Crystal & System & Functional & Remark & on-site force constant of Zr along the softest direction [eV/Å²] & on-site force constant of Zr along the intermediate principal axis [eV/Å²] & on-site IFC of Zr (stiffest axis) [eV/Å²] \\
\hline
aluminium nitride & Zr-for-Al substitution, net charge: -1, number of unpaired electrons: 2 & hybrid DFT (HSE06) & from a small supercell, whose images affect the defect strongly & 12.7 & 25.3 & 25.3 \\